Zr8AgAuGa2 (No. 89) by WC (remark: doubtful: it includes the strain energy of another functional's geometry) -> energy of mixing from Zr4AgGa and Zr4AuGa in the I422 structure 1.136 meV/atom